Calculated properties

According to a collision-limit estimate on r2SCAN-D4//PBE0-D3(BJ), the gas-phase reaction [CoBr2]2 → 2 CoBr2 (remark: not checked against measurements; a ground state's spin is unsure) has an upper bound on log10(k∞/s⁻¹) at 200 °C of 3.6, an upper bound on log10(k∞/s⁻¹) at 300 °C of 6.0 and an upper bound on log10(k∞/s⁻¹) at 400 °C of 7.8.
At the a collision-limit estimate on CCSD(T)//PBE0-D3(BJ) level, the gas-phase reaction SiEt(OMe)3 → SiEt(OMe)2 + OMe (remark: not checked against measurements) shows an upper bound on log10(k∞/s⁻¹) at 200 °C of -37.5, an upper bound on log10(k∞/s⁻¹) at 300 °C of -27.6 and an upper bound on log10(k∞/s⁻¹) at 400 °C of -20.6.
At the a collision-limit estimate on CCSD(T)//PBE0-D3(BJ) level, the gas-phase reaction PtCl → Pt + Cl (remark: not checked against measurements; spin-orbit coupling is treated only roughly; a ground state's spin is unsure; the program warned about an electronic state) shows an upper bound on log10(k∞/s⁻¹) at 200 °C of -15.5, an upper bound on log10(k∞/s⁻¹) at 300 °C of -10.2 and an upper bound on log10(k∞/s⁻¹) at 400 °C of -6.5.
According to a collision-limit estimate on ωB97M(2)//PBE0-D3(BJ), the gas-phase reaction BiH2(OtBu) → BiH2 + OtBu (remark: not checked against measurements) has an upper bound on log10(k∞/s⁻¹) at 200 °C of -7.8, an upper bound on log10(k∞/s⁻¹) at 300 °C of -3.2 and an upper bound on log10(k∞/s⁻¹) at 400 °C of 0.0.
At the a collision-limit estimate on CCSD(T)//PBE0-D3(BJ) level, the gas-phase reaction Zr(CH2SiMe3)(NMe2)3 → Zr(NMe2)3 + CH2SiMe3 (remark: not checked against measurements) shows an upper bound on log10(k∞/s⁻¹) at 200 °C of -15.2, an upper bound on log10(k∞/s⁻¹) at 300 °C of -8.9 and an upper bound on log10(k∞/s⁻¹) at 400 °C of -4.5.
At the a collision-limit estimate on ωB97M-V//PBE0-D3(BJ) level, the gas-phase reaction HfF2Cl2 → HfFCl2 + F (remark: not checked against measurements) shows an upper bound on log10(k∞/s⁻¹) at 200 °C of -55.6, an upper bound on log10(k∞/s⁻¹) at 300 °C of -42.9 and an upper bound on log10(k∞/s⁻¹) at 400 °C of -34.0.
At the a collision-limit estimate on ωB97M(2)//PBE0-D3(BJ) level, the gas-phase reaction [BH2(NEtMe)]2 → 2 BH2(NEtMe) (remark: not checked against measurements) shows an upper bound on log10(k∞/s⁻¹) at 200 °C of 12.0.
At the a collision-limit estimate on r2SCAN-D4//PBE0-D3(BJ) level, the gas-phase reaction MoO(NEtMe)4 → MoO(NEtMe)3 + NEtMe (remark: not checked against measurements) shows an upper bound on log10(k∞/s⁻¹) at 200 °C of 4.5, an upper bound on log10(k∞/s⁻¹) at 300 °C of 7.5 and an upper bound on log10(k∞/s⁻¹) at 400 °C of 9.5.
At the a collision-limit estimate on r2SCAN-D4//PBE0-D3(BJ) level, the gas-phase reaction Ag(hfac)(PEt3) → Ag(hfac) + PEt3 (hfac: hexafluoroacetylacetonato) (remark: not checked against measurements) shows an upper bound on log10(k∞/s⁻¹) at 200 °C of -3.6, an upper bound on log10(k∞/s⁻¹) at 300 °C of 0.4 and an upper bound on log10(k∞/s⁻¹) at 400 °C of 3.1.
At the a collision-limit estimate on r2SCAN-D4//PBE0-D3(BJ) level, the gas-phase reaction CoCp(CO)2 → CoCp(CO) + CO (remark: not checked against measurements) shows an upper bound on log10(k∞/s⁻¹) at 200 °C of -2.5, an upper bound on log10(k∞/s⁻¹) at 300 °C of 1.1 and an upper bound on log10(k∞/s⁻¹) at 400 °C of 3.7.
At the a collision-limit estimate on ωB97M-V//PBE0-D3(BJ) level, the gas-phase reaction GeF3(OH) → GeF3 + OH (remark: not checked against measurements) shows an upper bound on log10(k∞/s⁻¹) at 200 °C of -29.2, an upper bound on log10(k∞/s⁻¹) at 300 °C of -21.0 and an upper bound on log10(k∞/s⁻¹) at 400 °C of -15.3.
According to a collision-limit estimate on CCSD(T)//PBE0-D3(BJ), the gas-phase reaction InMe → In + Me (remark: not checked against measurements; spin-orbit coupling is treated only roughly) has an upper bound on log10(k∞/s⁻¹) at 200 °C of -7.8, an upper bound on log10(k∞/s⁻¹) at 300 °C of -3.7 and an upper bound on log10(k∞/s⁻¹) at 400 °C of -0.9.
At the a collision-limit estimate on ωB97M-V//PBE0-D3(BJ) level, the gas-phase reaction SiH3(NMe2) → SiH2(NMe2) + H (remark: not checked against measurements) shows an upper bound on log10(k∞/s⁻¹) at 200 °C of -24.6, an upper bound on log10(k∞/s⁻¹) at 300 °C of -17.4 and an upper bound on log10(k∞/s⁻¹) at 400 °C of -12.3.
At the a collision-limit estimate on r2SCAN-D4//PBE0-D3(BJ) level, the gas-phase reaction MoO2(Me-amd)2 → MoO2(Me-amd) + Me-amd (Me-amd: N,N'-dimethylacetamidinato) (remark: not checked against measurements) shows an upper bound on log10(k∞/s⁻¹) at 200 °C of -9.5, an upper bound on log10(k∞/s⁻¹) at 300 °C of -4.2 and an upper bound on log10(k∞/s⁻¹) at 400 °C of -0.5.
At the a collision-limit estimate on PBE0-D3(BJ) level, the gas-phase reaction GaMe2(CH2Ph) → GaMe2 + CH2Ph (remark: not checked against measurements) shows an upper bound on log10(k∞/s⁻¹) at 200 °C of -9.1, an upper bound on log10(k∞/s⁻¹) at 300 °C of -4.1 and an upper bound on log10(k∞/s⁻¹) at 400 °C of -0.6.
At the a collision-limit estimate on CCSD(T)//PBE0-D3(BJ) level, the gas-phase reaction [GaMe2(NEtMe)]2 → 2 GaMe2(NEtMe) (remark: not checked against measurements) shows an upper bound on log10(k∞/s⁻¹) at 200 °C of 0.1, an upper bound on log10(k∞/s⁻¹) at 300 °C of 3.7 and an upper bound on log10(k∞/s⁻¹) at 400 °C of 6.2.
According to a collision-limit estimate on CCSD(T)//PBE0-D3(BJ), the gas-phase reaction AuCl(SMe2) → AuCl + Me2S (remark: not checked against measurements) has an upper bound on log10(k∞/s⁻¹) at 200 °C of -5.9, an upper bound on log10(k∞/s⁻¹) at 300 °C of -1.8 and an upper bound on log10(k∞/s⁻¹) at 400 °C of 1.1.
According to a collision-limit estimate on CCSD(T)//PBE0-D3(BJ), the gas-phase reaction TiF(OMe)3 → Ti(OMe)3 + F (remark: not checked against measurements) has an upper bound on log10(k∞/s⁻¹) at 200 °C of -43.1, an upper bound on log10(k∞/s⁻¹) at 300 °C of -32.2 and an upper bound on log10(k∞/s⁻¹) at 400 °C of -24.6.
At the a collision-limit estimate on r2SCAN-D4//PBE0-D3(BJ) level, the gas-phase reaction BiCl2(OMe) → BiCl2 + OMe (remark: not checked against measurements) shows an upper bound on log10(k∞/s⁻¹) at 200 °C of -7.8, an upper bound on log10(k∞/s⁻¹) at 300 °C of -3.2 and an upper bound on log10(k∞/s⁻¹) at 400 °C of 0.0.
At the a collision-limit estimate on r2SCAN-D4//PBE0-D3(BJ) level, the gas-phase reaction Zn(NEtMe)2 → Zn(NEtMe) + NEtMe (remark: not checked against measurements) shows an upper bound on log10(k∞/s⁻¹) at 200 °C of -9.7, an upper bound on log10(k∞/s⁻¹) at 300 °C of -4.5 and an upper bound on log10(k∞/s⁻¹) at 400 °C of -0.7.
At the a collision-limit estimate on ωB97M(2)//PBE0-D3(BJ) level, the gas-phase reaction BMe2(dmae) → BMe2 + dmae (dmae: 2-dimethylaminoethoxo) (remark: not checked against measurements) shows an upper bound on log10(k∞/s⁻¹) at 200 °C of -43.1, an upper bound on log10(k∞/s⁻¹) at 300 °C of -31.8 and an upper bound on log10(k∞/s⁻¹) at 400 °C of -23.9.
At the a collision-limit estimate on ωB97M(2)//PBE0-D3(BJ) level, the gas-phase reaction GeH2 → GeH + H (remark: not checked against measurements) shows an upper bound on log10(k∞/s⁻¹) at 200 °C of -15.9, an upper bound on log10(k∞/s⁻¹) at 300 °C of -10.4 and an upper bound on log10(k∞/s⁻¹) at 400 °C of -6.4.
According to a collision-limit estimate on PBE0-D3(BJ), the gas-phase reaction AlEt3(py) → AlEt3 + pyridine (py: pyridine) (remark: not checked against measurements) has an upper bound on log10(k∞/s⁻¹) at 200 °C of 6.0, an upper bound on log10(k∞/s⁻¹) at 300 °C of 8.2 and an upper bound on log10(k∞/s⁻¹) at 400 °C of 9.7.
At the a collision-limit estimate on ωB97M(2)//PBE0-D3(BJ) level, the gas-phase reaction GaCl3(SMe2) → GaCl3 + Me2S (remark: not checked against measurements) shows an upper bound on log10(k∞/s⁻¹) at 200 °C of 5.7, an upper bound on log10(k∞/s⁻¹) at 300 °C of 7.8 and an upper bound on log10(k∞/s⁻¹) at 400 °C of 9.3.